DFT results

With DFT-PBEsol, we obtain for tetragonal intermetallic TaNbCu3Al3 in P4mm, No. 99 (biaxial ε_∥ = -3%, (001) plane) a density of electronic states g(E) within roughly 0.2 eV on either side of the Fermi level of 0.502 states/eV per atom, a ΔE vs. the undeformed cell of 19.25 meV per atom and a ⟨σ_∥⟩ (tension positive) of -7.587 GPa.
With DFT-PBEsol, we obtain for trigonal intermetallic CdIr2Sn2 in P-3m1, No. 164 (biaxial ε_∥ = +1%, (0001) plane) a density of electronic states g(E) within roughly 0.2 eV on either side of the Fermi level of 0.469 states/eV per atom, a ΔE vs. the undeformed cell of 2.177 meV per atom and a ⟨σ_∥⟩ (tension positive) of 1.702 GPa.
Calculations on monoclinic intermetallic ZrAuGa in C2/m, No. 12 with DFT (r2SCAN) yield a density of electronic states g(E) within roughly 0.2 eV on either side of the Fermi level of 0.662 states/eV per atom, a Drude ħω_p (rms average over x, y and z) of 4.176 eV and a ρ × λ (directional average) of 12.81 10⁻¹⁶ Ω m².
With HSEsol, we obtain for TaAl2 in Cmcm a density of electronic states g(E) within roughly 0.2 eV on either side of the Fermi level of 0.246 states/eV per atom.
With WC, we obtain for B19 VPt a density of electronic states g(E) within roughly 0.2 eV on either side of the Fermi level of 0.949 states/eV per atom and a Fermi velocity averaged over the Fermi surface of 3.327 10⁵ m/s.
Calculations on orthorhombic intermetallic VWIrCu in Pmmm, No. 47 with DFT-PBEsol yield a density of electronic states g(E) within roughly 0.2 eV on either side of the Fermi level of 0.620 states/eV per atom, a Fermi velocity averaged over the Fermi surface of 4.357 10⁵ m/s, an isotropic shear modulus μ (Hill approximation) of 115.6 GPa, an E_VRH of 304.4 GPa, a Drude ħω_p (rms average over x, y and z) of 5.577 eV and a ρ × λ (directional average) of 8.724 10⁻¹⁶ Ω m².
With PBEsol+SOC, we obtain for Ca2Co3Au in R-3m (-2% biaxial strain in the (10-10) plane) a density of electronic states g(E) within roughly 0.2 eV on either side of the Fermi level of 0.842 states/eV per atom, a maximum spin magnetic moment on a single atom of 1.419 Bohr magnetons and a maximum magnitude of the site-projected orbital moment of 0.096 Bohr magnetons.
With DFT (r2SCAN), we obtain for tetragonal calcium rhodium indium silicide CaRh2InSi in I4mm, No. 107 (under 5 GPa pressure) a density of electronic states g(E) within roughly 0.2 eV on either side of the Fermi level of 0.394 states/eV per atom.
With DFT (LDA), we obtain for C5Si3 in Amm2 a density of electronic states g(E) within roughly 0.2 eV on either side of the Fermi level of 0.086 states/eV per atom.
With hybrid DFT (HSE06), we obtain for PbGe in Cm (on the lattice of SnGe) a density of electronic states g(E) within roughly 0.2 eV on either side of the Fermi level of 0.273 states/eV per atom.
Calculations on tetragonal intermetallic Ti5Pd in P4/mmm, No. 123 with HISS+SOC yield a density of electronic states g(E) within roughly 0.2 eV on either side of the Fermi level of 0.609 states/eV per atom.
Calculations on Sr2CoAuP2 in P-6m2 with DFT-PBEsol yield a density of electronic states g(E) within roughly 0.2 eV on either side of the Fermi level of 0.557 states/eV per atom.